When SiGe (P3m1) (biaxially strained by +3.6% in the (0001) plane, cell otherwise fixed) is calculated with Tersoff (force field), the lowest optical phonon at the zone centre (negative if imaginary) is 94.50 cm⁻¹. When LuIn2GaO6 (R3) is calculated with GGA-PBE, the lowest optical phonon at the zone centre (negative if imaginary) is 114.5 cm⁻¹. When Ba3Hf2SnO9 (P-3m1) is calculated with MACE-MPA-0 (machine-learned potential), the lowest optical phonon at the zone centre (negative if imaginary) is 87.64 cm⁻¹. We ran DFT-LDA on a sheet of TaTe2 (+4.5% biaxial strain in its plane) and found that its lowest optical phonon at the zone centre (negative if imaginary) is 92.04 cm⁻¹. When NaScO2 (I4_1/amd) is calculated with GGA-PBEsol, the lowest optical phonon at the zone centre (negative if imaginary) is 119.5 cm⁻¹, the mean electronic relative permittivity is 4.218, the long-wavelength refractive index (mean over directions) is 2.054 and the birefringence (extraordinary less ordinary index) is 0.013. We ran rigid-ion Morse (force field) on SnGe2O6 (C2/c) (biaxial ε∥ = +0.5%, (001) plane) and found that its lowest optical phonon at the zone centre (negative if imaginary) is 108.3 cm⁻¹. When GaB2N2P (P3m1) is calculated with GGA-PBE, the lowest optical phonon at the zone centre (negative if imaginary) is 212.7 cm⁻¹. When CdZn2OTe2 (Cm) is calculated with MACE-MPA-0 (machine-learned potential), the lowest optical phonon at the zone centre (negative if imaginary) is -41.41 cm⁻¹. When W2Mo2SeS7 (Cm) is calculated with GFN1-xTB (tight binding), the lowest optical phonon at the zone centre (negative if imaginary) is 23.12 cm⁻¹. We ran PET-OMat-S (machine-learned potential) on Al2B3N3P2 (Cm) and found that its lowest optical phonon at the zone centre (negative if imaginary) is -138.2 cm⁻¹. When Hf4TaN5 (I4/mmm) is calculated with PET-MAD-S 1.6 (machine-learned potential), the lowest optical phonon at the zone centre (negative if imaginary) is 50.66 cm⁻¹. We ran MACE-MPA-0 (machine-learned potential) on cubic hafnium(II) hydride and found that its lowest optical phonon at the zone centre (negative if imaginary) is 963.6 cm⁻¹.